DFT results

Within MACE-MPA-0 (machine-learned potential), rhombohedral ZnHgSTe (R3m) is found to have a formation energy of -0.36 eV/atom.
Within MACE-MPA-0 (machine-learned potential), rhombohedral Lu$_{2}$ScAlO$_{6}$ (R-3) (R-3 order with 36% unlike pairs) is found to have a formation energy of -3.52 eV/atom.
Within MACE-MPA-0 (machine-learned potential), monoclinic Ga$_{2}$AlSb$_{3}$ (Cm) is found to have a formation energy of -0.17 eV/atom.
rhombohedral Sc$_{2}$AlGaO$_{6}$ (R3) was studied in MACE-MPA-0 (machine-learned potential), where its formation energy equals -3.07 eV/atom.
Within r2SCAN, monoclinic ordered GeS$_{0.25}$Se$_{0.75}$ (Pm) (remark: doubtful: it includes the strain energy of another functional's geometry) is found to have a formation energy of -0.19 eV/atom.
hexagonal InAlS$_{3}$ (P6$_{3}$/mmc) was studied in PET-OMat-S (machine-learned potential), where its formation energy equals -0.73 eV/atom.
Within RPBE, HfWN2 (Ama2) (remark: doubtful: it includes the strain energy of another functional's geometry) is found to have a formation energy of -0.98 eV/atom.
tetragonal HfWO$_{4}$ (I-4m2) was studied in PBE, where its formation energy equals -2.57 eV/atom.
monoclinic ordered Sc$_{0.5}$In$_{0.5}$N (C2/m) was studied in LDA (remark: doubtful: it includes the strain energy of another functional's geometry), where its formation energy equals -1.14 eV/atom.
Within LDA, Mg5ZnO6 (C2/m) is found to have a formation energy of -2.64 eV/atom.
triclinic Be$_{2}$ZnCd$_{3}$Se$_{6}$ (P1) was studied in SevenNet-0+D3(BJ) (machine-learned potential), where its formation energy equals -0.62 eV/atom.
A sheet of Bi$_{6}$SSe$_{4}$Te$_{4}$ was studied in LDA (remark: doubtful: it includes the strain energy of another functional's geometry), where its formation energy equals -0.29 eV/atom.
Within r2SCAN, W3TaFe8 (P3m1) (remark: doubtful: it includes the strain energy of another functional's geometry) is found to have a formation energy of 0.12 eV/atom.
Within PET-OMAD-S (machine-learned potential), trigonal TaNbCN (P31m) is found to have a formation energy of -0.85 eV/atom.
Within rSCAN, Cd2SeTe (R3m) (remark: doubtful: it includes the strain energy of another functional's geometry) is found to have a formation energy of -0.63 eV/atom.
Within PET-MAD-S 1.6 (machine-learned potential), tetragonal AgBi$_{2}$ (I4/mmm) is found to have a formation energy of 0.16 eV/atom.